Calculated properties

With DFT-PBEsol, we obtain for a B-for-O substitution in Ni3O4 in I4_1/amd, tetragonal (1 of 16 replaced) (remark: doubtful) a c lattice constant of 8.060 Å and a volume change per atom of 3.292 %.
With DFT-HSE06, we obtain for a Ge-for-Bi substitution in Fr2AgBiI6 in Fm-3m, cubic (1 of 4 replaced) (remark: doubtful) a substitutional energy of 1.39 eV.
With HSE06+D3(BJ), we obtain for a neutral W vacancy in TaWO4 in Cm, monoclinic (supercell of 36 atoms) a DOS near EF (about ±0.4 eV) of 0.152 states/eV per atom.
With DFT-r2SCAN, we obtain for a neutral B interstitial in Nb2VPd9 in P4/mmm (24-atom cell) a total magnetic moment per cell of 7.421 Bohr magnetons.
With GW (G0W0 from r2SCAN), we obtain for neutral Se on the W site (next to 3 S and 3 Se) in W2SSe2Te in P3m1, trigonal (supercell of 24 atoms) (remark: doubtful) a calculated largest spacing between adjacent energy levels near the Fermi level of 0.419 eV and a calculated electronic gap between occupied and empty levels of 0.419 eV.
With DFT-PBEsol, we obtain for a H-for-O substitution in cubic Gd2O3 (1 of 24 replaced) a total magnetic moment per cell of 111 Bohr magnetons and a maximum local spin moment of 6.846 Bohr magnetons.
Calculations on the (100) surface of Cd4MnS4Se in I-4, tetragonal (13.8 Å thick layer) with DFT-PBEsol yield an electron affinity of 4.79 eV.
Calculations on a neutral Nb-on-Mg antisite in MgNb2S4 in Pnnm (28-atom cell) with DFT-r2SCAN (remark: doubtful: a missing or small moment may come from starting with too little spin, or none) yield a total magnetic moment per cell of 1 Bohr magnetons and a maximum local spin moment of 0.639 Bohr magnetons.
With DFT-PBEsol, we obtain for LaCuSTe in P2_1/c, monoclinic an E_form of -1.33 eV per atom.
Calculations on a sheet of AuInTe2 in Pccm, orthorhombic (4-layer) with DFT (LDA) yield a valence band maximum below the vacuum level of 5.34 eV.
Calculations on a neutral Al vacancy (site 1 of 2) in Ba2RuAlO6 in R-3m, rhombohedral (relative to the pure elements, supercell of 40 atoms) with DFT-r2SCAN (remark: not the ground state) yield a formation energy E_f of 9.00 eV.
With MS-PBEl, we obtain for L21 ZrPd2In a calculated band gap of 0.00 eV. In the lab, ZrPd2In (Fm-3m) shows a band gap of 0 eV (Heusler, a metal, no gap).
Calculations on the (10-10) surface of ZrPdSn in P6_3/mmc, hexagonal (12.1 Å thick layer) with DFT-PBEsol yield a γ_surf of 1.62 J/m².
Calculations on Cd2HgSSe2 in P3m1, trigonal with Stillinger-Weber (force field) yield a C44 of 26.59 GPa, a ν_VRH of 0.278, a longitudinal acoustic velocity (polycrystalline average) of 3.870 km s⁻¹, a S-wave velocity of the polycrystalline material of 2.147 km s⁻¹ and a Debye temperature ΘD from the average sound velocity of 237.8 K.
With DFT (LDA), we obtain for the (001) surface of ScRu4Sn6 in I-42m (14.6 Å film) a DOS near EF (about ±0.2 eV) of 0.515 states/eV per atom.
Calculations on a W-for-Ti substitution in Ti3Se4 in P6_3/m, hexagonal (1 of 12 replaced) with DFT-r2SCAN yield a substitutional energy of 2.88 eV.
With DFT (LDA), we obtain for HfMn in Fd-3m a DOS near EF (about ±0.4 eV) of 1.261 states/eV per atom.
Calculations on KPtO6I in P312 with DFT (LDA) yield a calculated largest spacing between adjacent energy levels near the Fermi level of 2.143 eV and a calculated electronic gap between occupied and empty levels of 2.143 eV.
Calculations on Re substituting for Mo in V2MoAl in P42/mmc (1 in 8) with DFT-PBEsol yield a substitutional energy of -0.55 eV.
With HISS, we obtain for Cs2PbCrCl6 in I4/m, tetragonal a maximum local spin moment of 3.598 Bohr magnetons.
Calculations on a Fe-for-Cu substitution in Pd7Cu in Fm-3m, cubic (1 of 4 replaced) with HSE03 (remark: doubtful) yield a DOS near EF (about ±0.4 eV) of 0.613 states/eV per atom and a total magnetic moment per cell of 15.33 Bohr magnetons.
Calculations on Mg2CuGaSe4 in I-42m, tetragonal with PBEsol+D3(BJ) yield a calculated largest spacing between adjacent energy levels near the Fermi level of 1.104 eV and a calculated electronic gap between occupied and empty levels of 1.104 eV.
Calculations on a sheet of HfPt2S2Se4 in C2/m (1 layer) with r2SCAN+D3(BJ) yield a CBM effective mass of 0.64 m_0.
With BEEF-vdW, we obtain for Sr4Ca3Au2 in C2/m (remark: doubtful: it includes the strain energy of another functional's geometry) an E_form of -0.39 eV per atom.